Q: What does r²SCAN+rVV10 on r²SCAN geometries give for one impact of a neutral 25 eV Ar atom on initially bare monoclinic HfO2(-111), after adding 10.7 HCl per nm² (incident along the normal, on a line that passes 1.65 Å from Cl 1.4 Å below the top and 0.67 Å from H 4.0 Å below the top, slab at 0 K) (remark: not checked against measurements; a longer run might end differently; one trajectory, not a mean)?
A: The lasting energy change (of the relaxed slab and whatever left it, at rest, over the untouched slab and the free projectile) is 3.22 eV.